First-principles data

At the r²SCAN+rVV10 level, rock salt Al0.67Sc0.33N with Be on 2.08% of the cation sites and O on 2.08% of the anion sites (stress-free, one quasi-random Al31Sc16BeN47O cell) shows a N effective coordination number of 5.7, a d_mean(N), bond length of 2.086 angstrom, an O effective coordination number of 4.2 and a d_mean(O), bond length of 2.034 angstrom.

According to r²SCAN+rVV10, wurtzite AlN with Mg on 16.7% of the cation sites and Si on 16.7% of the cation sites ((0001) film at +2% biaxial strain, one quasi-random Al32Mg8Si8N48 cell) has a N effective coordination number of 3.7 and a d_mean(N), bond length of 1.886 angstrom.